Simulation summary

- rhombohedral KS$_{2}$U (space group R$\bar{3}$m, rhombohedral): r2SCANh computed electronic band gap 0.71 eV
- cubic AsCaNa (space group F$\bar{4}$3m, cubic): HSE06 computed electronic band gap 2.28 eV